With r2SCAN meta-GGA, we obtain for CoLaAs2 (P4/nmm, no. 129) a nearest neighbours (Co–As) of 2.36 Å, a nearest neighbours (As–As) of 2.81 Å and a nearest neighbours (La–As) of 3.15 Å.
Calculations on InGaTeSe (P3m1) with r2SCAN+SOC yield a valence spin splitting of 110 meV, a conduction spin splitting of 31 meV and a conduction spin splitting coefficient α of 0.64 eV Å.
With r2SCAN meta-GGA, we obtain for half-Heusler NiYSb an electron density of states mass of 2.8 m_e, an effective density of conduction states at 300 K of 1.2e+20 per cm³, a distance to the next conduction band of 2.25 eV, a hole mass of 0.32 m_e, a hole density of states mass of 0.98 m_e and an effective density of valence states at 300 K of 2.4e+19 per cm³.
With r2SCAN+U, we obtain for InFeKF6 (C2/c, no. 15) an electron density of states mass of 0.41 m_e, an effective density of conduction states at 300 K of 6.6e+18 per cm³, a distance to the next conduction band of its spin of 0.60 eV, a distance to the conduction bottom of the other spin of 0.13 eV, a hole density of states mass of 27 m_e and an effective density of valence states at 300 K of 3.6e+21 per cm³.
With r2SCAN meta-GGA, we obtain for Pt5Mg (Cmmm, no. 65) a permittivity at 633 nm (ε1) of -16 and a permittivity at 633 nm (ε2) of 29.
Calculations on IrFe5 (P4/mmm, no. 123) with r2SCAN meta-GGA yield a wavelength (dip in reflectance) of 470 nm and a reflectance (dip in reflectance) of 51 %.
Calculations on Hf15CaO31 (P1, no. 1) with r2SCAN meta-GGA yield a volume of 11.5 Å³ per atom.
Calculations on CuNi3 (P6_3/mmc, no. 194) with r2SCAN meta-GGA yield an electrons per atom (filled shells, Ni 3d) of 8.9, a band centre from the Fermi level (filled shells, Ni 3d) of -1.98 eV, an electrons per atom (filled shells, Cu 3d) of 9.7 and a band centre from the Fermi level (filled shells, Cu 3d) of -3.00 eV.
With r2SCAN meta-GGA, we obtain for In9Ru4Y11 (Cmmm, no. 65) an electrons per atom (filled shells, In 5p) of 2.2 and a band centre from the Fermi level (filled shells, In 5p) of -2.18 eV.
With r2SCAN meta-GGA, we obtain for Pt3PdSi4 (Pm, no. 6) a states at the Fermi level per eV per atom of its element (Pd 4d) of 0.17, a states at the Fermi level per eV per atom of its element (Pt 5d) of 0.18 and a states at the Fermi level per eV per atom of its element (Si 3p) of 0.19.
With r2SCAN meta-GGA, we obtain for Li4P2O7 (P-1, no. 2) a hole mass (at 4° from c) of 3.1 m_e and a hole mass (at 13° from [1−10]) of 20 m_e.
Calculations on PbSe3 (P2_1/m, no. 11) with r2SCAN+rVV10 yield a bulk modulus of 20 GPa.